According to r2SCAN+rVV10, C₈H₁₀BrNO (P1̄, triclinic) has an isochoric specific heat at 298 K of 0.886 J/(g K).

At the DFT-r2SCAN level, ZrAuIn (F4̄3m, cubic) (temperature: 300 K) shows a frequency below which heat is carried in 100 nm grains (50%) of 73 cm-1 and a frequency below which heat is carried in 100 nm grains (90%) of 140 cm-1.

According to r2SCAN+SOC, mobile holes (h⁺) in fibrous red phosphorus (P1̄, triclinic) has a highest power factor over relaxation time (300 K) of 9.5 ×10¹⁰ W/(m K² s), a highest power factor over relaxation time (600 K) of 17 ×10¹⁰ W/(m K² s) and a highest power factor over relaxation time (900 K) of 21 ×10¹⁰ W/(m K² s).

At the r2SCAN+U level, CrTiSbO₆ (P4₂nm, tetragonal) (temperature: 300 K) shows a frequency below which heat is carried (50%) of 89 cm-1 and a frequency below which heat is carried (90%) of 241 cm-1.

According to r2SCAN+U and HSE06, potassium nickel trichloride (P6₃cm, hexagonal) (remark: signs depend on the cell's orientation) has a piezoelectric stress coefficient (e15) of -0.04 C/m², a piezoelectric stress coefficient (e31) of -0.02 C/m² and a piezoelectric stress coefficient (e33) of -0.26 C/m².

According to DFT-r2SCAN, ScAlN₂ (Pmc2₁, orthorhombic) has a band gap's slope at 300 K of -0.40 meV/K, a band gap's zero point shift of -330 meV, a band gap's shift at 300 K of -399 meV, a band gap's change from 0 to 300 K of -69 meV and a mean electronic permittivity of 5.40.

According to HSE06+SOC, electrons in Cd4Al6O12Te (I-43m) has a Seebeck coefficient at 900 K (doping 1e+18 per cm³) of -505 μV/K, a Seebeck coefficient at 900 K (doping 1e+19 per cm³) of -309 μV/K and a Seebeck coefficient at 900 K (doping 1e+20 per cm³) of -133 μV/K.

According to HSE06+SOC, mobile holes (h⁺) in BaSrO₂ (R3̄m, rhombohedral) has a Seebeck coefficient at 600 K (doping 1e+18 per cm³) of 873 μV/K, a Seebeck coefficient at 600 K (doping 1e+19 per cm³) of 675 μV/K, a Seebeck coefficient at 600 K (doping 1e+20 per cm³) of 478 μV/K and a Seebeck coefficient at 600 K (doping 1e+21 per cm³) of 287 μV/K.

At the DFT-r2SCAN level, Sm₃CuSiS₇ (P6₃, hexagonal) (temperature: 600 K) shows a frequency below which heat is carried (50%) of 41 cm-1 and a frequency below which heat is carried (90%) of 105 cm-1.

According to r2SCAN+SOC, n-type carriers in Mg₃Cu₂Zn₂P₄ (P3̄m1, trigonal) (remark: The undoped crystal's own electrons and holes change the coefficient by 10 μV/K or more up to 10²⁰ per cm³ at 300 K, up to 10²⁰ at 600 K and up to 10²⁰ at 900 K, and the second set's often at heavier doping and lower temperature too. Those values hang on the overlap, and on giving electrons and holes the same relaxation time. r2SCAN can close a real gap. HSE06 gives these bands a gap of 0.13 eV) has a highest power factor over relaxation time (300 K) of 5.7 ×10¹⁰ W/(m K² s), a highest power factor over relaxation time (600 K) of 18 ×10¹⁰ W/(m K² s) and a highest power factor over relaxation time (900 K) of 36 ×10¹⁰ W/(m K² s).

At the DFT-r2SCAN level, zinc oxysulfate (P2₁/m, monoclinic) (remark: has imaginary modes) shows an electronic permittivity of 2.81, an ionic permittivity of 7.09, a refractive index of 1.68, a birefringence of 0.020, a reflectance below the gap of 0.064 and an electronic polarisability of 15.5 Å³ per formula unit.

According to r2SCAN+rVV10, hexagonal zinc indium sulfide (P3̄m1, trigonal) (temperature: 300 K) has a median free path (heat carriers) of 29 nm, a median speed (heat carriers) of 2.1 km/s and a median lifetime (heat carriers) of 13 ps.